DFT results

According to scalar-relativistic r2SCAN, a two-atom system of uncharged B and Re in free space (lowest unrestricted SCF solution located) has a twice the total spin projection (2S_z) at 0.5 Å of 0.00, a twice the total spin projection (2S_z) at 0.6 Å of 0.00, a twice the total spin projection (2S_z) at 0.7 Å of 0.00, a twice the total spin projection (2S_z) at 0.8 Å of 0.00, a twice the total spin projection (2S_z) at 0.9 Å of 2 and a twice the total spin projection (2S_z) at 1 Å of 2.
At the scalar-relativistic r2SCAN level, a two-atom system of uncharged V and Hf in free space (lowest unrestricted SCF solution located) shows a twice the total spin projection (2S_z) at 1.3 Å of 1, a twice the total spin projection (2S_z) at 1.4 Å of 1, a twice the total spin projection (2S_z) at 1.6 Å of 3, a twice the total spin projection (2S_z) at 1.8 Å of 3 and a twice the total spin projection (2S_z) at 2 Å of 3.
At the scalar-relativistic LDA level, a two-atom system of uncharged He and Sc in free space (lowest unrestricted SCF solution located) (remark: unlike r2SCAN's) shows a twice the total spin projection (2S_z) at 0.7 Å of 1.
At the scalar-relativistic r2SCAN level, a two-atom system of uncharged Ag and Ba in free space (lowest unrestricted SCF solution located) (remark: spin-contaminated, so the true ground state's may differ) shows a twice the total spin projection (2S_z) at 0.6 Å of 3.
According to scalar-relativistic LDA, a two-atom system of uncharged I and Ir in free space (lowest unrestricted SCF solution located) (remark: unlike r2SCAN's) has a twice the total spin projection (2S_z) at 0.4 Å of 0.00.
According to scalar-relativistic r2SCAN, a two-atom system of uncharged Be and W in free space (lowest unrestricted SCF solution located) has a twice the total spin projection (2S_z) at 1.3 Å of 2, a twice the total spin projection (2S_z) at 1.4 Å of 2, a twice the total spin projection (2S_z) at 1.5 Å of 2, a twice the total spin projection (2S_z) at 1.6 Å of 2, a twice the total spin projection (2S_z) at 1.8 Å of 6 and a twice the total spin projection (2S_z) at 2 Å of 6.
At the scalar-relativistic r2SCAN level, a two-atom system of uncharged Ge and Sb in free space (lowest unrestricted SCF solution located) shows a twice the total spin projection (2S_z) at 0.3 Å of 1, a twice the total spin projection (2S_z) at 0.35 Å of 1, a twice the total spin projection (2S_z) at 0.4 Å of 3, a twice the total spin projection (2S_z) at 0.45 Å of 3, a twice the total spin projection (2S_z) at 0.5 Å of 3 and a twice the total spin projection (2S_z) at 0.7 Å of 1.
According to scalar-relativistic LDA, a two-atom system of uncharged Co and Sb in free space (lowest unrestricted SCF solution located) (remark: unlike r2SCAN's) has a twice the total spin projection (2S_z) at 0.45 Å of 0.00, a twice the total spin projection (2S_z) at 1.4 Å of 0.00, a twice the total spin projection (2S_z) at 1.6 Å of 0.00, a twice the total spin projection (2S_z) at 1.8 Å of 0.00 and a twice the total spin projection (2S_z) at 2.2 Å of 2.